formula	system	theory	remark	E$_{seg}$ vs. substitutional solute in bulk HfO$_{2}$ (E$_{seg}$ < 0: segregation favored) [eV]
Ti_Hf at the (011) twin boundary in monoclinic HfO$_{2}$	substituting on the most compressed Hf site, charge 0, one solute atom per 1.13 nm²	r²SCAN	not checked against measurements	-0.13